r²SCAN predicts that an aluminum-for-silicon substitution next to a hydrogen interstitial (Al_Si–H_i) in sinoite (disilicon dinitride oxide) (charge 0) (remark: such values missed their lab check) has an initial-state ΔBE(Si 2p) vs. defect-free crystal (single atom at r = 2.8 Å from defect center) of -0.19 eV, an initial-state ΔBE(O 1s) vs. defect-free crystal (single atom at r = 2.8 Å from defect center) of 0.02 eV, an initial-state ΔBE(O 1s) vs. defect-free crystal (single atom at r = 3.0 Å from defect center) of 0.29 eV, an initial-state ΔBE(Si 2p) vs. defect-free crystal (single atom at r = 3.0 Å from defect center) of -0.41 eV, an initial-state ΔBE(N 1s) vs. defect-free crystal (single atom at r = 3.0 Å from defect center) of 0.16 eV and an initial-state ΔBE(N 1s) vs. defect-free crystal (single atom at r = 3.2 Å from defect center) of 0.01 eV.
HSE06 ΔSCF predicts that a Ga atom (bonded to 1 O at 1.84 Å and 3 N at 1.93 to 1.95 Å; 1.1 Å into the Al0.25Ga0.75N from the interface at the Ga face (0001) of Al0.25Ga0.75N) in a stack of Al2O3 on (0001) Al0.25Ga0.75N (remark: atoms' shifts narrowly missed their lab check; one small model of the interface; the glass has partly ordered) has a Ga 2p binding energy shift relative to the average inside the Al0.25Ga0.75N layer of 0.21 eV.
LAK on r²SCAN geometries gives an O atom (bonded to 1 Ga and 3 Zn; 3.34 Å from the defect) at interstitial H (charge -1; as a hydroxyl; nearest metals Zn at 2.3 Å, Zn at 2.4 Å, Ga at 2.6 Å, Ga at 2.6 Å and Ga at 2.9 Å) in amorphous Ga-Zn oxide (Ga:Zn = 1:2) (remark: such values missed their lab check; a learned potential made the glass; metals trap two of the electrons, and in HSE06 such forms are almost never as stable as charge +1) a ¹⁷O NMR quadrupolar coupling parameter C_Q of 1.70 MHz.
RPBE gives fcc Ir asymmetric Σ75 grain boundary (3 -4 0)/(2 -11 10) (52.2°) with interstitial O (site ranked 68 of 132 from the most stable by a learned potential, 0.9 solute atoms per nm²) (remark: not checked against measurements) a segregation energy vs. lowest-energy bulk site in Ir (E_seg < 0: bound) of -0.38 eV.
harmonic transition-state theory on r²SCAN+rVV10//rev-vdW-DF2 predicts that the reaction NH3* + F* → NH2* + HF* on Al/Rh-terminated RhAl(110) (remark: the same calculation in rev-vdW-DF2 missed its lab check on barriers; a lower minimum lies just before the saddle) has a log10 of the forward rate constant in site⁻¹ s⁻¹ at 200 °C and unit coverages of 0.4, a log10 of the forward rate constant in site⁻¹ s⁻¹ at 300 °C and unit coverages of 2.3 and a log10 of the forward rate constant in site⁻¹ s⁻¹ at 400 °C and unit coverages of 3.6.
HSE06 gives wurtzite AlN with Sc on 45.8% of the cation sites (stress-free, one quasi-random Al26Sc22N48 cell) (remark: the same calculation in r2SCAN+rVV10 missed its lab check; functionals disagree widely) a squared thickness-mode coupling factor k_t² of 36.5 %.
B2GP-PLYP-D3(BJ)//ωB97X-D3(BJ) gives gaseous Fe(C6H6) (name: (benzene)iron) an electronic energy of the quintet relative to the triplet of 0.59 eV.
LAK on r²SCAN geometries gives a Ga atom (bonded to 4 O at 1.83 to 1.92 Å) in non-crystalline InGaZnO4 formed by cooling at 3 kelvin per picosecond (defect-free, quenched sample 1) (remark: such values missed their lab check; a learned potential made the glass) a C_Q(⁷¹Ga) of 15.9 MHz.
HSE06 gives LaAlSi2 (No. 164) (r2SCAN structure) an a-axis ρ₀λ figure of merit in the constant-mean-free-path approximation of 17.9 ×10⁻¹⁶ Ω m², a ρ₀λ product along c (constant mean free path approximation) of 143 ×10⁻¹⁶ Ω m² and a ρλ product (constant mean free path, from the direction-averaged conductivity) of 25.2 ×10⁻¹⁶ Ω m².
r²SCAN predicts that Mg on Si's site next to N on C's site in 4H-SiC (P63mc) (4H polytype, charge -1, Cs symmetry, local vibrational mode: the 2nd highest of 2, in a phonon gap) (remark: its lab check passed, but had no case like this) has a harm. freq. of 710 cm^-1 and a ν̃_harm (¹⁴N → ¹⁵N at the defect's N) of 702 cm^-1.
RPBE//r²SCAN+rVV10 predicts that the etch step (*O)SiF3 + H2S(g) → *OH + SiF3(SH)(g) (H2S breaking the last Si-O back bond; once the site has reacted with 2 HF) on α-cristobalite SiO2(101) at a single-silanol coverage of 4.9 groups/nm² (1.63 nm² cell) (remark: r2SCAN+rVV10 missed its lab check on barriers) has an activation energy Ea with respect to the adsorbed reactant state of 2.07 eV, a TS energy relative to isolated reactants of 1.90 eV and a reverse activation barrier with respect to the adsorbed final state of 1.45 eV.
PBEsol predicts that HfO2:Al,Ta (6.25 and 6.25 cat%, respectively) in the monoclinic P21/c phase (clamped to the polar phase's (001) plane at +2% biaxial strain, in its own lowest orientation, one quasi-random Hf28Al2Ta2O64 cell) (remark: not checked against measurements) has a shortest edge length of the pseudo-cubic unit cell of 5.077 Å, an intermediate edge length of the pseudocubic cell of 5.080 Å and a length of the longest pseudocubic cell edge of 5.334 Å.